Computed values

| Compound | Symmetry | System | Functional | Remark | Result |
|---|---|---|---|---|---|
| triclinic C₈H₅ClAs₄ | No. 2 | - | HSE06+D3(BJ) | - | theoretical band-gap energy 2.11 eV |
| orthorhombic MgCd₃O₄ | No. 47 | -1.5% biaxial strain in the (001) plane | r²SCAN | - | volume per atom 12.1 Å^3/atom |
| Bi2SbS4 | Imma | - | HSE | - | theoretical band-gap energy 0.00 eV |
| K8NaLi3As4 | Imm2 | on the lattice of K8NaLi3P4 | r²SCAN | - | directionally averaged hole effective mass (harmonic mean) 0.930 m_0 |
| hexagonal SiO₂ (silica) | No. 182 | -1% uniaxial strain along [1-100] | r²SCAN | doubtful | directionally averaged hole effective mass (harmonic mean) 1.682 m_0 |
| orthorhombic Ti₂MoWAg₆Al₆ | No. 69 | +1.2% uniaxial strain along [010] | EAM (force field) | - | E_strained − E_unstrained 0.323 meV atom⁻¹; uniaxial stress (tension positive) 0.506 GPa |
| orthorhombic BeHg₃SeTe₃ | No. 38 | - | HSE12s | - | theoretical minimum direct band gap 0.630 eV |
| monoclinic Pd₂Pt₇AuAg | No. 8 | +1% biaxial strain in the (010) plane, other dimensions held | r²SCAN | - | avg. NN distance rNN 2.770 Å; minimum distance from Pt to its nearest neighbors 2.751 Å; maximum distance from Pt to its first-shell neighbors 3.006 Å |
| hexagonal Co₄PdPt₃ | No. 187 | - | LDA | - | net magnetic moment μ 1.09 μB/atom |
| tetragonal Ag₂CuAl₂ | No. 139 | - | SevenNet-0 (machine-learned potential) | - | formation energy -0.06 eV per atom |
| rhombohedral YAlCO | No. 166 | - | GGA-PBEsol | - | conduction-band effective mass 0.37 m_0 |
| rhombohedral InAl₄N₂P₃ | No. 160 | +1% biaxial strain in the (0001) plane | r²SCAN | - | volume per atom 17.5 Å^3/atom |